First-principles data

At the PET-OMAD-S (machine-learned potential) level, NbRhIr2 (P4/mmm) shows a B0 of 276 GPa.